1. Si(100)-(2×1):Cl with one Cl per dimer atom, reaction SiH3Cl → SiH3* + Cl* (opening one of the surface's Si-Si bonds), simulation cell cross-section 1.18 nm²: HSE06-D3(BJ)//r2SCAN+rVV10 (remark: r2SCAN+rVV10 missed its lab check on barriers) activation barrier from the adsorbed state 2.82 eV, ETS relative to the separated reactants 2.56 eV
2. model SiOCH: methylated a-SiO2, 2.8 Si-CH3 nm⁻², 1.4 OH nm⁻², reaction O-H* + SiH2(NEt2)2 → O-SiH2(NEt2)* + HNEt2 (SiH2(NEt2)2 = bis(diethylamino)silane), simulation cell cross-section 1.45 nm²: ωB97M-V//r2SCAN+rVV10 (remark: r2SCAN+rVV10 missed its lab check on barriers; a higher saddle may lie on the way; one patch of a glass that a learned potential made; the slab may have a lower form) activation barrier from the adsorbed state 0.42 eV, ETS relative to the separated reactants -0.65 eV